SrGeS2 (No. 6) / DFT-r2SCAN / largest shear thickness coupling k2 3.3 % / largest clamped film e31f 0.51 C/m² / largest harvesting figure 2.5 GPa
monoclinic Gd2W3O12 / DFT-r2SCAN / rms displacement at 298 K (Gd, a) 0.073 Å / rms displacement at 298 K (Gd, b) 0.074 Å / rms displacement at 298 K (Gd, c) 0.074 Å / rms displacement at 298 K (W, a) 0.074 Å / rms displacement at 298 K (W, b) 0.079 Å / rms displacement at 298 K (W, c) 0.078 Å
La2Co2AlC (Immm) / DFT-r2SCAN / nearest neighbours (Co–C) 1.77 Å / nearest neighbours (Co–Al) 2.45 Å / nearest neighbours (La–C) 2.72 Å
LaY2TaO7 (Cmcm) / DFT-r2SCAN / mean phonon frequency (La) 135 cm-1 / mean phonon frequency (Y) 185 cm-1 / mean phonon frequency (Ta) 174 cm-1 / mean phonon frequency (O) 411 cm-1